Calculated properties

- As3Ga2In4P3 (#8): DFT-PBEsol formation energy from the elements -0.2 eV per atom
- Si4TiV (#13): DFT-PBEsol (remark: doubtful: it includes the strain energy of another functional's geometry) formation energy from the elements -0.6 eV per atom